At the r²SCAN molecular dynamics level, a PKA on the C sublattice of SiC in No. 216 (bonded to 4 Si, 184-atom cell at 0 K, kicked about 3° off [100], 52° from pointing at a bonded neighbour, on a line that passes 0.2 Å from the C atom 4.3 Å ahead, one trajectory after a recoil of 18.8 eV) shows an E_pot(t = 23.91 fs) − E_pot(perfect crystal) of 15.60 eV, an E_pot(t = 37.59 fs) − E_pot(perfect crystal) of 15.65 eV, an E_pot(t = 53.7 fs) − E_pot(perfect crystal) of 16.72 eV, an E_pot(t = 82.95 fs) − E_pot(perfect crystal) of 14.86 eV, an E_pot(t = 120.18 fs) − E_pot(perfect crystal) of 15.63 eV and an E_pot(t = 181.91 fs) − E_pot(perfect crystal) of 15.17 eV.